Compound, Space group, Case, Functional, Remark, Result
PtS (platinum(II) sulfide), "P42/m, no. 84", uniaxial strain ε = -3% along [110], PET-MAD-S 1.6 (machine-learned potential), without LO-TO splitting, maximum zone-center phonon frequency (no LO-TO splitting) 440 cm-1
Pb3GeO8, R-3, -, DFT-HSE06, -, V/N 11.5 Å³ per atom
K2CdF6, "Fm-3m, no. 225", -, rSCAN, doubtful: it includes the strain energy of another functional's geometry, E_form -2.07 eV per atom
Ca3Hg2P4, "C2/m, no. 12", -, DFT-PBEsol, -, lowest optical phonon frequency at Γ (imaginary shown as negative) 53.30 cm-1
SrCaO2, "I41/amd, no. 141", -, DFT-PBEsol, -, B_0 103 GPa
RaZrO3, "Pm-3m, no. 221", -, DD-r2SCANH, -, calculated lowest direct bandgap 5.702 eV
Au2HgSiTe4, "I-42m, no. 121", -, DFT-PBEsol, without LO-TO splitting, maximum zone-center phonon frequency (no LO-TO splitting) 322 cm-1
Ni2GaSb, "P-6m2, no. 187", using the Ni2SnSb cell parameters, PBEsol+DMFT, -, largest lasting magnetic moment of any d shell in the paramagnetic regime 0.065 μB; maximum instantaneous local moment of a d shell 1.000 μB; quasiparticle mass renormalization 1.289
BaGeO, "R-3m, no. 166", using the BaGeF cell parameters, DFT (LDA), -, calculated energy band gap 0.00 eV
Ta2MoWC3, R3m, -, DFT-HSE06, -, density of states N(E) averaged over approximately E_F ± 0.2 eV 0.392 states/eV per atom
Ca2Rh, I4/mcm, -, DFT-HSE06, -, calculated energy band gap 0.00 eV
SrAg2Te2, "P-3m1, no. 164", -, HISS+SOC, doubtful: the cell is unstable against strain in DFT, c44 5.02 GPa; isotropic Poisson ratio (VRH) 0.375
YSeF (yttrium fluoroselenide), "Pnma, no. 62", -, DFT (LDA), doubtful: it includes the strain energy of another functional's geometry, E_form -3.01 eV per atom
BaCaN4, "C2, no. 5", -2% biaxial strain parallel to (001), DFT-HSE06, -, calculated energy band gap 0.00 eV
TaNb3Ga4, "Cm, no. 8", -, r2SCAN+SOC, -, density of states N(E) averaged over approximately E_F ± 0.4 eV 0.274 states/eV per atom; mixing energy relative to NbGa and TaGa in the Cmcm structure 0.304 meV per atom
Sn6S2Se3Te, P2/m, -, DFT-PBEsol, -, V/N 26.1 Å³ per atom